According to HSE06, interstitial hydrogen near the SiO$_{2}$/Si(001) heterointerface (Δz = 0.5 Å into Si from interface 1, 2 Si bonded in the +1 state, 1 Si in the -1 state) (remark: one site in one model; shallow levels aren't counted; its depth differs with its charge) has a stable charge with the Fermi level at the VBM of Si of 1 e and a stable charge with the Fermi level at the CBM of Si of -1 e. At the TASK level, interstitial Cl near the interface of HfO2/SiO2 on Si(001) (model 2) (1.7 Å into the amorphous SiO2 from interface 4, the lower (001) face of Si against SiO2, bonded to 1 Si at charge +1, bonded to 1 Hf + 1 Si at charge -1) (remark: one site in one model; shallow levels aren't counted; its rebonding leaves an atom further out short of a bond; its depth differs with its charge) shows a stable charge with the Fermi level at the VBM of Si of 1 e and a stable charge with the Fermi level at the CBM of Si of -1 e.